First-principles data

DFT-PBEsol gives Sc2IrAgAl4 (Amm2) an average volume per atom of 17 Å³/atom.
EAM (force field) gives Fe4CuPd2Ni (P4/mmm) an average volume per atom of 13 Å³/atom.
DFT-r2SCAN predicts that Cs2FeBrF6 (I4/mmm) (-2.4% uniaxial strain along [110]) has an average volume per atom of 20 Å³/atom.
MACE-MPA-0 (machine-learned potential) gives BaHgBi (P63/mmc) an average volume per atom of 37 Å³/atom.
MACE-MPA-0 (machine-learned potential) gives Pb2GeMgTe4 (Cmmm) an average volume per atom of 32 Å³/atom.
DFT-PBEsol gives In4P2BiSb (Pm) (Pm-ordered, unlike-pair fraction 50%) an average volume per atom of 30 Å³/atom.
DFT-r2SCAN gives Hf2Si (I4/mcm) an average volume per atom of 18 Å³/atom.
DFT-PBEsol predicts that LuScTa2O8 (P2) (-0.75% isotropic strain within the (100) plane) has an average volume per atom of 12 Å³/atom.